Crystal  Space group  Method  Calculated bandgap [eV]
CaHg2Zn2Te5  R3m  PBE0-1/3  2.1